Q: What does DFT (r2SCAN) give for orthorhombic Sr2Pd5Si4 [Cmce]?
A: The energy of formation is -0.78 eV per atom.

Q: What does DFT (r2SCAN) give for RhPdPt [P3m1]?
A: The energy of formation is 0.01 eV per atom.

Q: What does r2SCAN+rVV10 give for monoclinic PtICl3 [C2/m]?
A: The energy of formation is -0.55 eV per atom.

Task: estimate the r2SCAN+rVV10 result for orthorhombic Ag3SnCl8 [C222].
Answer: energy of formation -0.87 eV per atom

Task: estimate the DFT (r2SCAN) result for tetragonal Ta3Nb4Sn [P4/mmm].
Answer: energy of formation -0.04 eV per atom

Task: estimate the DFT (r2SCAN) result for La2ScTiS6 [P21/c].
Answer: energy of formation -2.22 eV per atom

Task: estimate the r2SCAN+rVV10 result for trigonal Tl2PuBr6 [P-31m].
Answer: energy of formation -1.29 eV per atom

Task: estimate the r2SCAN+U result for Fe4O5F3 [P1].
Answer: energy of formation -1.87 eV per atom

Q: What does DFT (r2SCAN) give for BaPtZnSn2 [P4/nmm]?
A: The energy of formation is -0.70 eV per atom.

Q: What does DFT (r2SCAN) give for tetragonal ScZrFeCo [P4mm]?
A: The energy of formation is -0.15 eV per atom.

Q: What does DFT (r2SCAN) give for cubic Ba3Lu2Zn5O11 [F-43m]?
A: The energy of formation is -2.53 eV per atom.

Q: What does DFT (r2SCAN) give for orthorhombic La3Pt [Pnma]?
A: The energy of formation is -0.69 eV per atom.

Task: estimate the DFT (r2SCAN) result for CoRuAlGe [F-43m].
Answer: energy of formation -0.34 eV per atom

Task: estimate the DFT (r2SCAN) result for tetragonal Nb4Ir5Sb5 [I-4].
Answer: energy of formation -0.62 eV per atom

Task: estimate the DFT (r2SCAN) result for NaSeF5 [Pnma].
Answer: energy of formation -2.18 eV per atom

Task: estimate the DFT (r2SCAN) result for tetragonal HfZr4Ag [P4/mmm].
Answer: energy of formation 0.00 eV per atom

Task: estimate the DFT (r2SCAN) result for Heusler V3Al.
Answer: energy of formation -0.28 eV per atom

Q: What does DFT (r2SCAN) give for monoclinic Li3RhO4 [C2/m]?
A: The energy of formation is -1.61 eV per atom.

Q: What does DFT (r2SCAN) give for skutterudite TbRu4P12?
A: The energy of formation is -0.73 eV per atom.

Q: What does r2SCAN+rVV10 give for triclinic C30H28N2O4 [P-1]?
A: The energy of formation is -0.16 eV per atom.

Task: estimate the r2SCAN+rVV10 result for C6H11NO2 [P21/c].
Answer: energy of formation -0.36 eV per atom

Task: estimate the r2SCAN+rVV10 result for triclinic C12H5Cl5 [P-1].
Answer: energy of formation -0.06 eV per atom

Task: estimate the DFT (r2SCAN) result for orthorhombic Y2ScIn [Imm2].
Answer: energy of formation -0.31 eV per atom

Q: What does DFT (r2SCAN) give for orthorhombic Nb12ZnIn3 [Pmmm]?
A: The energy of formation is -0.04 eV per atom.